- NV⁻ in diamond at (+1.5, +1.5, 0)% strain, 2.4% ¹³C: r2SCAN hyperfine tensors number of nuclear spins usable as memories per center 0.983
- negatively charged NV center in cubic SiC with Ge at the cap site and ¹³C and ²⁹Si abundances of 1.3% and 4.7% respectively: PBE (216 sites) and PyCCE number of nuclear spins usable as memories per center 0.707, T2* (Ramsey) 0.565 µs, spin coherence time T_2 1.36 ms